Calculated properties

r2SCAN meta-GGA run on GdAu2Zn3 [P6/mmm] finished: width of hyperbolic range = 0.00 eV, mean interband ε2 from 800 to 2500 nm = 42
r2SCAN meta-GGA run on LaRhPtIn [P-6m2] finished: width of hyperbolic range = 0.00 eV, mean interband ε2 from 800 to 2500 nm = 41
r2SCAN meta-GGA run on SrGaGe [P3m1] finished: width of hyperbolic range = 0.00 eV, mean interband ε2 from 800 to 2500 nm = 5.8
r2SCAN meta-GGA run on SrPtAsO6 [P312] finished: width of hyperbolic range = 0.00 eV, mean interband ε2 from 800 to 2500 nm = 2.4
r2SCAN meta-GGA run on Ba2Pd4Sn3 [Cmce] finished: width of hyperbolic range = 0.00 eV, mean interband ε2 from 800 to 2500 nm = 36
r2SCAN meta-GGA run on CaLa2Rh2 [P4/mbm] finished: width of hyperbolic range = 0.00 eV, mean interband ε2 from 800 to 2500 nm = 37
r2SCAN meta-GGA run on Na2Sr2Zn [I4/mmm] finished: width of hyperbolic range = 0.00 eV, mean interband ε2 from 800 to 2500 nm = 33
r2SCAN meta-GGA run on Ni2PdSi [Cmcm] finished: width of hyperbolic range = 0.00 eV, mean interband ε2 from 800 to 2500 nm = 33